Calculations on C13H13AgN2O2S (space group P-1) with r2SCAN+rVV10 shifted to the HSE06 gap yield a real part of the refractive index at 589 nm with the electric field 44° off the b axis of 1.66, a real part of the refractive index at 589 nm with the electric field 54° off the b axis of 1.91 and a refractive index (589 nm, 42° from c) of 1.95.
Calculations on Na₃Eu₃Bi₂Sb (space group P6̄2m, #189) with r2SCAN+rVV10 yield a minimum sodium–antimony bond distance d_min of 3.11 Å, a minimum sodium–bismuth bond distance d_min of 3.18 Å and a minimum europium–antimony bond distance d_min of 3.38 Å.
With DFT (r2SCAN), we obtain for CuGa2GeO6 (space group P1) a theoretical lowest direct bandgap of 1.13 eV.
With DFT (r2SCAN), we obtain for the 119Sn nuclear gamma resonance (NGR) spectrum of Cs₂KNaSn₄ (space group Cmcm, #63) a mean isomer shift δ with respect to CaSnO₃ or SnO₂ of 2.34 mm/s.
Calculations on V₅Mo₂ (space group C2/m, #12) with DFT (r2SCAN) yield a σ_abs/V for a small spherical nanoparticle in water at λ = 400–700 nm of 10 μm²/μm³ and a σ_abs/V for a small spherical nanoparticle in water at λ = 700–1350 nm of 4.1 μm²/μm³.
With DFT (r2SCAN), we obtain for Ti₅Si₂C₃ MAX phase a real part of the relative permittivity at 633 nm of 3.7 and an absorptive part ε2 of the complex permittivity for 633 nm light of 19.
Calculations on Al(SeO₄)F (space group C2/c, #15) with DFT (r2SCAN) yield a Vzz(F) of 11.7 ×10²¹ V/m² and an EFG asymmetry parameter η at the F site of 0.13.
With DFT (r2SCAN), we obtain for Pt2TaAl (space group P4/mmm) a real part of the relative permittivity at 633 nm of -4.5 and an absorptive part ε2 of the complex permittivity for 633 nm light of 13.